Calculated properties

| Compound | Symmetry | System | Theory | Remark | Ionization energy [eV] |
|---|---|---|---|---|---|
| BiSbSeTe$_{2}$ | - | free-standing 2D crystal | GGA-PBE | doubtful | 4.09 |
| trigonal Al$_{3}$NP$_{2}$ | P3m1 | (11$\bar{2}$0) surface plane, 5.4 Å thick film | PBE+D3(BJ) | - | 5.50 |
| SiP | - | free-standing 2D crystal | r²SCAN | - | 6.03 |
| rhombohedral LiInO$_{2}$ | R$\bar{3}$m | (11$\bar{2}$0) surface plane, 9.5 Å thick film | r²SCAN | - | 5.67 |
| Hf3SnSe2S6 | - | neutral Se vacancy in a sheet, 36-atom cell | r²SCAN | - | 6.28 |
| orthorhombic Ge$_{2}$N$_{2}$O | Cmc2$_{1}$ | (110) surface plane, 19.7 Å thick film | optB86b-vdW | - | 6.70 |
| rhombohedral Mg$_{2}$SSe | R3m | (11$\bar{2}$0) surface plane, 10.1 Å thick film | HSE06@PBE | - | 6.83 |
| trigonal Al$_{2}$AsBi | P3m1 | (11$\bar{2}$0) surface plane, 10.7 Å thick film | B3LYP | - | 5.03 |
| trigonal ZnSiN$_{2}$ | P3m1 | (11$\bar{2}$0) surface plane, 6.1 Å thick film | PW91 | - | 5.38 |
| tetragonal Al$_{5}$PAs$_{4}$ | I$\bar{4}$ | (100) surface plane, 13.4 Å thick film | GGA-PBEsol | - | 4.83 |
| orthorhombic HfSnO$_{4}$ | Cmmm | (100) surface plane, 6.8 Å thick film | GGA-PBE | - | 7.68 |
| tetragonal GaAlN$_{2}$ | P$\bar{4}$m2 | (100) surface plane, 7.9 Å thick film | PBE0@PBE | - | 6.86 |